LAK on r²SCAN geometries run on amorphous InGaZnO4 (cooled at 270 K/ps), Zn atom (bonded to 4 O; to 3 O without the defect; 3.22 Å from the defect) at an O vacancy (charge 0; the missing O was bonded to 2 In and 1 Ga; nearest metals Ga at 1.1 Å, In at 2.0 Å, In at 3.0 Å, Zn at 3.2 Å and In at 3.6 Å) (remark: such values missed their lab check; a learned potential made the glass; includes a lasting rearrangement of the glass) finished: ⁶⁷Zn C_Q = 12.3 MHz